At the r2SCAN+rVV10 level, Mg2In2Bi3 (space group No. 2) (remark: metallic, and in good metals electrons carry most of the heat) shows a Pugh ratio (K/G) of 2.78, a vl of 2.76 km s⁻¹, a transverse sound velocity of 1.36 km s⁻¹, a mean sound speed of 1.53 km s⁻¹, a Debye temperature TD of 148 K and a glass limit of κ_lat of 0.32 W m-1 K-1. At the r²SCAN level, Ba3Pd7Ag2 (space group No. 166) (remark: metallic, and in good metals electrons carry most of the heat) shows a Pugh ratio (K/G) of 2.86, a vl of 3.74 km s⁻¹, a transverse sound velocity of 1.82 km s⁻¹, a mean sound speed of 2.05 km s⁻¹, a Debye temperature TD of 221 K and a glass limit of κ_lat of 0.54 W m-1 K-1. According to r2SCAN+U, BaYMn2O5 (space group No. 123) (remark: metallic, and in good metals electrons carry most of the heat) has a Pugh ratio (K/G) of 1.82, a vl of 6.36 km s⁻¹, a transverse sound velocity of 3.58 km s⁻¹, a mean sound speed of 3.98 km s⁻¹, a Debye temperature TD of 503 K and a glass limit of κ_lat of 1.4 W m-1 K-1. According to r2SCAN+U, Ca2NbMoO6 (space group No. 12) has a Pugh ratio (K/G) of 2.24, a vl of 7.55 km s⁻¹, a transverse sound velocity of 4.00 km s⁻¹, a mean sound speed of 4.47 km s⁻¹, a Debye temperature TD of 575 K and a glass limit of κ_lat of 1.6 W m-1 K-1.